r2SCAN+rVV10 gives LaOs2Be2 (space group I4/mmm, no. 139) a crystallographic density D_x of 10.71 g cm⁻³, a cohesive energy of 5.85 eV/atom and a DOS at E_F of 0.554 per eV per atom.